With r2SCAN with HSE06 band edges, we obtain for VSi2 on CdTe(110) (remark: this method failed a lab check: a barrier's change between two contacts on one III–V crystal; this method failed a lab check: a barrier's change between two nitrides or other such compounds on Si or Ge) a Schottky barrier to the conduction band of 0.114 eV and a Schottky barrier to the valence band of 1.13 eV. With r2SCAN+rVV10 with HSE06 band edges, we obtain for I-42d SiO2(001) on Ia-3 Sc2O3(100), fit 2 a VBO (SiO2 − Sc2O3) of -1.29 eV and a CBO (SiO2 − Sc2O3) of 0.853 eV. Calculations on Fm-3m PbS(100) on P6222 CrSi2(10-10) with r2SCAN+rVV10 yield a shortest film–substrate distance of 2.23 Å. Calculations on Au(001) bonded to Sb2O3(100) (valentinite structure) with r2SCAN+rVV10 (remark: this method failed a lab check: a work of adhesion's change between two substrates) yield an interfacial cleavage energy of 0.560 J/m^2, a W_adh (upper limit 2 × metal surface energy) of 0.559 J/m^2 and a contact angle θ of 127 deg. Calculations on Al0.5625Ga0.4375N/In0.1875Al0.8125N on GaN(10−10) with HSE06 + SOC yield a CBO (In0.1875Al0.8125N − Al0.5625Ga0.4375N) of -0.347 eV and a theoretical energy gap of Al0.5625Ga0.4375N of 4.12 eV. With HSE06 + SOC, we obtain for the In0.8125Al0.125Ga0.0625Sb–InAlSb (75% In) heterointerface, (001) orientation, at the in-plane lattice constant of In0.75Al0.25Sb a CBO (In0.75Al0.25Sb − In0.8125Al0.125Ga0.0625Sb) of 0.165 eV, a VBO (In0.8125Al0.125Ga0.0625Sb − In0.75Al0.25Sb) of 0.0662 eV, a theoretical energy gap of In0.8125Al0.125Ga0.0625Sb of 0.298 eV and a theoretical energy gap of In0.75Al0.25Sb of 0.529 eV. Calculations on the fcc Pt(110)/cubic ZnS(110) interface with r2SCAN+rVV10 yield a shortest film–substrate distance of 2.28 Å and an interface dipole barrier of 0.902 eV. With r²SCAN, we obtain for Al2O3 with an Ir3Zr metal gate (remark: a learned potential made the glass; this method failed a lab check: effective work function on HfO₂) an EWF of 4.34 eV. With r2SCAN with HSE06 band edges, we obtain for Cr3Si on InGaP2(110) (remark: this method failed a lab check: a barrier's change between two contacts on one III–V crystal; this method failed a lab check: a barrier's change between two nitrides or other such compounds on Si or Ge) a Schottky barrier to the conduction band of 0.649 eV and a Schottky barrier to the valence band of 1.08 eV. Calculations on ZrO2 with a Mo3Lu metal gate with r²SCAN (remark: a learned potential made the glass; this method failed a lab check: effective work function on HfO₂) yield an EWF of 3.73 eV. Calculations on the cubic HfRu(100)/cubic TiN(100) interface with r2SCAN+rVV10 yield a work of separation (WoS) of 2.94 J/m^2, a shortest film–substrate distance of 2.17 Å and a work function of HfRu minus that of TiN of 1.31 eV. With r2SCAN+rVV10, we obtain for P4/mmm SrNb4O6(001) on P63/mmc CaIn2P2(0001), fit 2 a shortest film–substrate distance of 3.25 Å and an interface dipole barrier of -2.98 eV. Calculations on the (001) face of Pt2Mo-type VNi2 [#71] (NSP calculation) with r²SCAN yield a surface energy γ of 3.02 J/m^2. With r2SCAN+rVV10 with HSE06 band edges, we obtain for the tetragonal GeO2(110)/zinc-blende AlSb(110) interface a VBO (GeO2 − AlSb) of -3.32 eV and a CBO (GeO2 − AlSb) of -1.12 eV. Calculations on the tetragonal Ca4Sb2O(001)/hexagonal WSe2(0001) interface with r2SCAN+rVV10 with HSE06 band edges yield a VBO (Ca4Sb2O − WSe2) of 0.825 eV and a CBO (Ca4Sb2O − WSe2) of 0.774 eV. Calculations on the tetragonal SnO2(110)/tetragonal InGaSb2(100) [zincblende (110)] interface with r2SCAN+rVV10 yield a work of separation (WoS) of 0.935 J/m^2, a shortest film–substrate distance of 1.93 Å and an interface dipole barrier of 1.44 eV. Calculations on the monoclinic Ag2ZnSiO4(010)/orthorhombic BaI2(101) interface with r2SCAN+rVV10 with HSE06 band edges yield a VBO (Ag2ZnSiO4 − BaI2) of -0.742 eV and a CBO (Ag2ZnSiO4 − BaI2) of -2.46 eV. With r2SCAN+rVV10, we obtain for Pd(111) bonded to LaScO3(001) (orthorhombic perovskite structure) an interfacial distance of 1.84 Å. With r2SCAN with HSE06 band edges, we obtain for YZr on amorphous ZrO2 (remark: a learned potential made the glass; doubtful) a Schottky barrier to the valence band of 4.35 eV. With r2SCAN+rVV10, we obtain for the cubic YPt3(100)/cubic VN(100) interface a work of separation (WoS) of 2.65 J/m^2, a shortest film–substrate distance of 2.12 Å and a work function of YPt3 minus that of VN of 1.55 eV. Calculations on Pm-3m CsPbBr3(110) on Pmc21 ScAlN2(110) [wurtzite (10-10)], fit 2 with r2SCAN+rVV10 with HSE06 band edges yield a VBO (CsPbBr3 − ScAlN2) of 1.45 eV and a CBO (CsPbBr3 − ScAlN2) of -1.74 eV. With r2SCAN+rVV10, we obtain for the rhombohedral ZnPdF6(0001)/hexagonal WSe2(0001) interface a work of separation (WoS) of 0.482 J/m^2, a shortest film–substrate distance of 2.92 Å and an interface dipole barrier of 2.99 eV. With r2SCAN+rVV10, we obtain for I41/amd TiO2(101) on F-43m InAs(110) a work of separation (WoS) of 0.212 J/m^2, a shortest film–substrate distance of 1.85 Å and an interface dipole barrier of 0.410 eV. With r2SCAN+rVV10, we obtain for the TiO2(110) [P4_2/mnm]/rhombohedral Ag3AsSe3(11-20) interface, coincidence cell 2 a work of separation (WoS) of 0.624 J/m^2, a shortest film–substrate distance of 2.28 Å and an interface dipole barrier of 0.371 eV.